[r2SCAN+rVV10] (110)-oriented silicon with hydrogen surface termination outside the reaction site, band of the rock of SiH2 bonded to C and Si (mixed with the motion of the slab's own bonds; one mode per cell) at the reacting site before the step SiH2CH3* → SiH* + CH4(g) (at two bonded surface atoms (Si-SiH2CH3 and Si-H)), lateral cell size 1.3 nm² (remark: less sure, as it couples to atoms that were held): assigned motion's contribution to the vibrational band = 63 %